When a surface Hf atom (bonded to 6 O, and to O of the adsorbate; 1.8 Å below the adsorbate-free surface's top heavy atom) beside the adsorbed product of the step (O)2Hf(NEtMe)2* + H2O → (O)2Hf(NEtMe)(OH)* + HNEtMe (earlier: Hf(NEtMe)4 binds at O-H and loses NEtMe as HNEtMe, then the grafted group loses NEtMe as HNEtMe to another O-H) on hydroxylated m-HfO₂(1̄11) slab with 2.3 singly coordinated and 2.3 bridge-bonded OH groups per nm² of surface (coverage 0.76 × 10¹⁴ cm⁻²) is calculated with r²SCAN ΔSCF on r²SCAN+rVV10 geometries (remark: its lab check passed, but had no case like this; its calibration, in a metal, may not carry over; the product may have lower forms; less sure for a transition metal in a compound), the core-level Hf 4f7/2 binding energy (from the vacuum level of the adsorbate-free surface, calibrated to one measured line) is 21.43 eV.